TaHfW3 (space group I4mm, tetragonal) by DFT-LDA => E_f -0.03 eV atom⁻¹
CaCdSi (space group P63/mmc, hexagonal) by HSE06 hybrid DFT => E_f -0.34 eV atom⁻¹
Ba2Ag2SeTeF2 (space group P4mm, tetragonal) by SCAN (remark: doubtful: it includes the strain energy of another functional's geometry) => E_f -2.22 eV atom⁻¹
CaZrIr2 (space group P4/mmm, tetragonal) by HSE06 hybrid DFT => E_f -0.73 eV atom⁻¹
HfZr2O (space group Cmmm, orthorhombic) by LAK => E_f -1.47 eV atom⁻¹
AgCuAl (space group Cc, monoclinic) by DFT (PBEsol) => E_f -0.12 eV atom⁻¹
Mg3Zn2Cu (space group Cmmm) by r²SCAN+rVV10 => E_f -0.05 eV atom⁻¹
Mg4PdCu (space group I422, tetragonal) by BLYP => E_f -0.41 eV atom⁻¹
GeSSe (space group P21/c, monoclinic) by SCAN (remark: doubtful: it includes the strain energy of another functional's geometry) => E_f -0.32 eV atom⁻¹
LuIrF6 (space group R-3, rhombohedral) by r2SCAN meta-GGA => E_f -2.91 eV atom⁻¹
Au3In (space group I4/mmm, tetragonal) by PET-OMat-S (machine-learned potential) => E_f -0.13 eV atom⁻¹
full-Heusler TiFe2Ge (space group Fm-3m, cubic) by RPA@r²SCAN => E_f -0.43 eV atom⁻¹
Pd2Ga2Al (space group P-3m1, trigonal) by RPA@r²SCAN => E_f -0.66 eV atom⁻¹
K2CdGeCl6 (space group R3, rhombohedral) by HSE06 hybrid DFT => E_f -1.45 eV atom⁻¹
Ir2NiGa (space group P4/mmm, tetragonal) by RPA@r²SCAN (remark: doubtful: it includes the strain energy of another functional's geometry) => E_f -0.22 eV atom⁻¹
Y2Co3RuP4 (space group C222, orthorhombic) by r2SCAN meta-GGA => E_f -1.04 eV atom⁻¹
SnAuAgIn (space group I-4m2, tetragonal) by r²SCAN+rVV10 => E_f 0.02 eV atom⁻¹
Rb2NaLiTe2 (space group P-4m2) by SevenNet-l3i5 (machine-learned potential) => E_f -1.03 eV atom⁻¹
TiTaCo2Si2 (space group Amm2, orthorhombic) by r²SCAN+rVV10 => E_f -0.28 eV atom⁻¹
InBiSe2 (space group R3m, rhombohedral) by mBEEF => E_f -0.29 eV atom⁻¹
W6PtGa (space group Pm-3, cubic) by r2SCAN meta-GGA => E_f 0.01 eV atom⁻¹
Zr6Al2GaN3 (space group C2/m, monoclinic) by r2SCAN meta-GGA => E_f -1.18 eV atom⁻¹
Ta2NbIrNi2 (space group I4mm, tetragonal) by DFT (PBEsol) => E_f -0.29 eV atom⁻¹
Zr4SnGe (space group Imma) by GAM => E_f -0.43 eV atom⁻¹
MgZn4S5 (space group I-4m2, tetragonal) by DFT-LDA => E_f -1.01 eV atom⁻¹
sodium bismuth titanate (space group P4mm, tetragonal) by MACE-MPA-0+D3(BJ) (machine-learned potential) => E_f -2.63 eV atom⁻¹
B4P2AsSb (space group P-4m2, tetragonal) by RPA@r²SCAN => E_f -0.14 eV atom⁻¹
BaAgCuZn (space group R3m, rhombohedral) by HSE06 hybrid DFT (remark: doubtful: it includes the strain energy of another functional's geometry) => E_f -0.15 eV atom⁻¹
BaHfAs2O8 (space group C2/m, monoclinic) by MACE-MPA-0 (machine-learned potential) => E_f -2.39 eV atom⁻¹
CsRbGe2F6 (space group Pm) by PET-MAD-S 1.6 (machine-learned potential) => E_f -2.66 eV atom⁻¹
W3Mo (space group Pm-3n) by MACE-MPA-0 (machine-learned potential) => E_f 0.16 eV atom⁻¹
W4Se3S3Te2 (space group P1, triclinic) by SevenNet-0+D3(BJ) (machine-learned potential) => E_f -0.65 eV atom⁻¹